{"formula": "Ba2CaTi3O9", "sg": "P-3m1", "xc": "DFT-PBEsol", "electron band mass [m_0]": 0.56}